First-principles data

With an optimally tuned hybrid (PBE-based, with a spin-orbit correction), we obtain for Li$_4$GaAl$_3$O$_8$ (space group No. 5) a calculated excess of the least direct gap over the band gap, by the optimally tuned hybrid of 0.00 eV.

Calculations on ThTaN$_3$ (space group No. 62) with an optimally tuned hybrid (PBE-based, with a spin-orbit correction) yield a calculated excess of the least direct gap over the band gap, by the optimally tuned hybrid of 0.00 eV.

With an optimally tuned hybrid (PBE-based, with a spin-orbit correction), we obtain for Ba$_2$ZnGaAsO$_3$ (space group No. 14) a calculated excess of the least direct gap over the band gap, by the optimally tuned hybrid of 0.00 eV.

Calculations on CrVO4-type InVO$_4$ with an optimally tuned hybrid (PBE-based, with a spin-orbit correction) yield a calculated excess of the least direct gap over the band gap, by the optimally tuned hybrid of 0.00 eV.

Calculations on CsCuHfSe$_3$ (space group No. 63) with an optimally tuned hybrid (PBE-based, with a spin-orbit correction) yield a calculated excess of the least direct gap over the band gap, by the optimally tuned hybrid of 0.00 eV.

With an optimally tuned hybrid (PBE-based, with a spin-orbit correction), we obtain for 2H delafossite AgAlO$_2$ a calculated excess of the least direct gap over the band gap, by the optimally tuned hybrid of 1.20 eV.

With an optimally tuned hybrid (PBE-based, with a spin-orbit correction), we obtain for Nb$_9$O$_{21}$(PO$_4$) (space group No. 82) a calculated excess of the least direct gap over the band gap, by the optimally tuned hybrid of 0.19 eV.

Calculations on CaGeF$_6$ (space group No. 148) with an optimally tuned hybrid (PBE-based, with a spin-orbit correction) yield a calculated excess of the least direct gap over the band gap, by the optimally tuned hybrid of 0.05 eV.

With an optimally tuned hybrid (PBE-based, with a spin-orbit correction), we obtain for Ba$_2$LaAg$_5$Se$_6$ (space group No. 12) a calculated excess of the least direct gap over the band gap, by the optimally tuned hybrid of 0.23 eV.

With an optimally tuned hybrid (PBE-based, with a spin-orbit correction), we obtain for beta-Y$_2$Si$_2$O$_7$ a calculated excess of the least direct gap over the band gap, by the optimally tuned hybrid of 0.00 eV.

With an optimally tuned hybrid (PBE-based, with a spin-orbit correction), we obtain for Bi$_2$O$_3$ (space group No. 86) a calculated excess of the least direct gap over the band gap, by the optimally tuned hybrid of 0.27 eV.

Calculations on AlSiTe (space group No. 166) with an optimally tuned hybrid (PBE-based, with a spin-orbit correction) yield a calculated excess of the least direct gap over the band gap, by the optimally tuned hybrid of 0.39 eV.

With an optimally tuned hybrid (PBE-based, with a spin-orbit correction), we obtain for Zn$_9$Ge$_8$Ta$_2$O$_{30}$ (space group No. 146) a calculated excess of the least direct gap over the band gap, by the optimally tuned hybrid of 0.00 eV.

With an optimally tuned hybrid (PBE-based, with a spin-orbit correction), we obtain for CuPN$_2$ (space group No. 122) a calculated excess of the least direct gap over the band gap, by the optimally tuned hybrid of 0.32 eV.

With an optimally tuned hybrid (PBE-based, with a spin-orbit correction), we obtain for ZnIn$_2$SiAs$_4$ (space group No. 82) a calculated excess of the least direct gap over the band gap, by the optimally tuned hybrid of 0.00 eV.

With an optimally tuned hybrid (PBE-based, with a spin-orbit correction), we obtain for Zn2GeO4 (space group R-3) a calculated excess of the least direct gap over the band gap, by the optimally tuned hybrid of 0.00 eV.

Calculations on W$_2$SiS$_6$ (space group No. 3) with an optimally tuned hybrid (PBE-based, with a spin-orbit correction) yield a calculated excess of the least direct gap over the band gap, by the optimally tuned hybrid of 0.00 eV.

With an optimally tuned hybrid (PBE-based, with a spin-orbit correction), we obtain for B$_3$AsP$_2$ (space group No. 156) a calculated excess of the least direct gap over the band gap, by the optimally tuned hybrid of 1.70 eV.

Calculations on Li$_4$Sr$_2$BiSbI$_2$ (space group No. 160) with an optimally tuned hybrid (PBE-based, with a spin-orbit correction) yield a calculated excess of the least direct gap over the band gap, by the optimally tuned hybrid of 1.13 eV.

With an optimally tuned hybrid (PBE-based, with a spin-orbit correction), we obtain for defect chalcopyrite HgAl$_2$S$_4$ a calculated excess of the least direct gap over the band gap, by the optimally tuned hybrid of 0.04 eV.

With an optimally tuned hybrid (PBE-based, with a spin-orbit correction), we obtain for In$_2$GaAlAs$_4$ (space group No. 82) a calculated excess of the least direct gap over the band gap, by the optimally tuned hybrid of 0.00 eV.

Calculations on Sr10V6O25 (space group P-6) with an optimally tuned hybrid (PBE-based, with a spin-orbit correction) yield a calculated excess of the least direct gap over the band gap, by the optimally tuned hybrid of 0.00 eV.

With an optimally tuned hybrid (PBE-based), we obtain for Tb2Ge2O7 (space group Fd-3m) (remark: 4f levels left out) a calculated excess of the least direct gap over the band gap, by the optimally tuned hybrid of 0.14 eV, a tuned share of exact exchange at short range of 26.4 % and a spread of the Wannier function that it's tuned on of 1.06 Å².

With an optimally tuned hybrid (PBE-based, with a spin-orbit correction), we obtain for TlIn$_5$GaO$_9$F$_3$ (space group No. 1) a calculated excess of the least direct gap over the band gap, by the optimally tuned hybrid of 0.04 eV.